First-principles data

## clean Mo(110) surface, reaction [C4H7O]* + Ru(EtCp)2 → EtCp* + [C4H7O]Ru(EtCp)* (Ru(EtCp)2 = bis(ethylcyclopentadienyl)ruthenium) at a full inhibitor layer of butanal (bound by butanal → C4H7O* + ½ H2; 5.9 per nm²), 1.54 nm² supercell, gas pressure 10 Pa
transition-state theory on optB88-vdW//r2SCAN+rVV10 results
remark: not checked against measurements; from a constrained structure, not a true saddle; with estimated vibrations
log10 k_fwd (k_fwd in s⁻¹, adsorbed reactant) at 250 °C: -66.7